gaseous Zn(iPr), name: isopropylzinc by r2SCAN-D4//ωB97X-D3(BJ) (remark: not checked against measurements) -> vertical ionization energy 6.97 eV, adiabatic ionization energy 6.83 eV, vertical electron affinity 0.62 eV, adiabatic electron affinity 0.70 eV, anion vertical detachment energy 0.75 eV
gaseous BCl2(NHMe), name: dichloro(methylamino)borane by B2GP-PLYP-D3(BJ)//ωB97X-D3(BJ) -> vertical ionization energy 10.16 eV
gaseous TaO, name: tantalum monoxide by r2SCAN-D4//ωB97X-D3(BJ) (remark: not checked against measurements) -> vertical ionization energy 7.79 eV, adiabatic ionization energy 7.77 eV
gaseous Ni(OAc)2, name: bis(acetato)nickel by B2GP-PLYP-D3(BJ)//ωB97X-D3(BJ) (remark: not checked against measurements; a ground state's spin is unsure; an electronic state is unsure) -> vertical ionization energy 10.62 eV
gaseous BH2(SMe), name: (methanethiolato)borane by CCSD(T)//ωB97X-D3(BJ) (remark: not checked against measurements) -> vertical ionization energy 10.22 eV, adiabatic ionization energy 9.75 eV
gaseous C2F6, name: hexafluoroethane by r2SCAN-D4//ωB97X-D3(BJ) (remark: this method's mean absolute error is over its lab check's limit) -> vertical ionization energy 13.37 eV
gaseous C3F6, name: hexafluoropropene by B2GP-PLYP-D3(BJ)//ωB97X-D3(BJ) -> vertical ionization energy 11.03 eV, adiabatic ionization energy 10.41 eV, adiabatic electron affinity 0.28 eV
gaseous As(NH2), name: amidoarsenic by PBE0-D3(BJ)//ωB97X-D3(BJ) (remark: not checked against measurements; a ground state's spin is unsure) -> vertical ionization energy 7.87 eV, adiabatic ionization energy 7.56 eV, vertical electron affinity 0.61 eV, adiabatic electron affinity 0.66 eV
gaseous F2, name: fluorine by PBE0-D3(BJ)//ωB97X-D3(BJ) -> vertical ionization energy 15.68 eV, adiabatic ionization energy 15.43 eV
gaseous CBr3, name: tribromomethyl radical by r2SCAN-D4//ωB97X-D3(BJ) (remark: not checked against measurements) -> vertical ionization energy 8.07 eV, vertical electron affinity 0.81 eV, adiabatic electron affinity 2.27 eV, anion vertical detachment energy 3.14 eV
gaseous OsI3, name: osmium triiodide by CCSD(T)//ωB97X-D3(BJ) (remark: not checked against measurements) -> vertical ionization energy 8.18 eV, adiabatic ionization energy 7.89 eV, adiabatic electron affinity 3.22 eV
gaseous AsH2(SiMe3), name: (trimethylsilyl)arsine by r2SCAN-D4//ωB97X-D3(BJ) (remark: not checked against measurements) -> vertical ionization energy 8.78 eV, adiabatic ionization energy 8.07 eV
gaseous HfS2, name: hafnium disulfide by CCSD(T)//ωB97X-D3(BJ) (remark: not checked against measurements) -> vertical ionization energy 8.50 eV, adiabatic ionization energy 8.17 eV, vertical electron affinity 2.37 eV, adiabatic electron affinity 2.51 eV, anion vertical detachment energy 2.62 eV
gaseous GaMe2(OSiH3), name: dimethyl(siloxo)gallium by CCSD(T)//ωB97X-D3(BJ) (remark: not checked against measurements) -> vertical ionization energy 10.04 eV, adiabatic ionization energy 9.22 eV, adiabatic electron affinity 0.28 eV, anion vertical detachment energy 1.33 eV
gaseous WCl5(NCMe), name: (acetonitrile)pentachlorotungsten by PBE0-D3(BJ)//ωB97X-D3(BJ) (remark: not checked against measurements) -> vertical ionization energy 7.91 eV, adiabatic ionization energy 7.73 eV, vertical electron affinity 2.67 eV, adiabatic electron affinity 2.98 eV, anion vertical detachment energy 3.20 eV
gaseous Sb(OH), name: hydroxoantimony by CCSD(T)//ωB97X-D3(BJ) (remark: not checked against measurements) -> vertical ionization energy 8.04 eV, adiabatic ionization energy 7.97 eV, vertical electron affinity 0.95 eV, adiabatic electron affinity 1.06 eV, anion vertical detachment energy 1.11 eV
gaseous GeH(OH)2, name: hydridodihydroxogermanium by ωB97M-V//ωB97X-D3(BJ) (remark: not checked against measurements) -> vertical ionization energy 8.61 eV, adiabatic ionization energy 7.44 eV, vertical electron affinity 1.11 eV, adiabatic electron affinity 1.95 eV, anion vertical detachment energy 2.60 eV
gaseous SiFClI2, name: chlorofluorodiiodosilane by B2GP-PLYP-D3(BJ)//ωB97X-D3(BJ) -> vertical ionization energy 9.74 eV, adiabatic ionization energy 9.53 eV
gaseous GeMe3Et, name: ethyltrimethylgermane by r2SCAN-D4//ωB97X-D3(BJ) (remark: not checked against measurements) -> vertical ionization energy 9.23 eV, adiabatic ionization energy 8.25 eV
gaseous TaMe4, name: tetramethyltantalum by B2GP-PLYP-D3(BJ)//ωB97X-D3(BJ) (remark: not checked against measurements; a structure keeps a stray imaginary mode) -> vertical ionization energy 6.00 eV, adiabatic ionization energy 5.60 eV, vertical electron affinity -0.06 eV, adiabatic electron affinity 0.10 eV
gaseous MoHF4, name: tetrafluorohydridomolybdenum by B2GP-PLYP-D3(BJ)//ωB97X-D3(BJ) (remark: not checked against measurements) -> vertical ionization energy 10.12 eV, vertical electron affinity 2.07 eV, adiabatic electron affinity 3.14 eV, anion vertical detachment energy 3.72 eV
gaseous In(NHMe), name: (methylamido)indium by ωB97M-V//ωB97X-D3(BJ) (remark: not checked against measurements) -> vertical ionization energy 7.89 eV, adiabatic ionization energy 7.25 eV
gaseous Cu(PMe3), name: (trimethylphosphine)copper by B2GP-PLYP-D3(BJ)//ωB97X-D3(BJ) (remark: not checked against measurements) -> vertical ionization energy 5.18 eV, adiabatic ionization energy 5.08 eV, adiabatic electron affinity (the anion is in loosely held pieces) 0.44 eV, anion vertical detachment energy (the anion is in loosely held pieces) 1.27 eV
gaseous GaH2(OtBu), name: (tert-butoxo)dihydridogallium by B2GP-PLYP-D3(BJ)//ωB97X-D3(BJ) (remark: not checked against measurements) -> vertical ionization energy 9.92 eV, adiabatic ionization energy 9.07 eV, adiabatic electron affinity 0.17 eV, anion vertical detachment energy 1.08 eV